Computed values

Gd2IrIn8 (space group P4/mmm) / r2SCAN meta-GGA / G: 36.6 GPa / modulus of elasticity: 94 GPa
P2S8 (space group P1) / r²SCAN+D4 / ΔHf: -0.07 eV/atom
MgTa2S4 (space group Pnnm) / r2SCAN meta-GGA / magnetic moment per atom: 0.00 μB/atom
Mn2Ge3 (space group P-3m1) / r2SCAN meta-GGA / largest local moment: 3.37 μ_B / μ_0M_s: 0.00 T / absolute DOS spin polarization at EF: 0.0 % / energy change from FM to the most stable non-FM ordering: -113.2 meV per magnetic atom
LiFeCr4Se8 (space group F-43m), transition: Curie / PBE force theorem / Curie–Weiss temperature from the magnetic force theorem: -181 K / magnon bandwidth from the magnetic force theorem: 108 meV / spin-wave stiffness constant (magnetic force theorem): 320 meV Å²
LiYZr2O6 (space group Pmn21) / HSE06 hybrid DFT / calculated energy band gap: 5.84 eV
LiBaSb (space group P63/mmc) / r²SCANh / ΔHf: -1.19 eV/atom
MnAu3B (space group Pmmn) / r2SCAN meta-GGA / mean atomic volume: 14.1 Å³ per atom